[HSE06-D3(BJ)//r²SCAN+rVV10] α-quartz SiO2(0001) with 9.7 geminal silanols per nm², etch step (*O)2SiF2 + HF(g) → (*O)SiF3 + *OH (HF breaking the Si-O back bond, with a neighbouring group of the surface as the proton's relay), 1.44 nm² cell (remark: not checked against measurements): adsorption energy before reaction (negative if bound) = -0.62 eV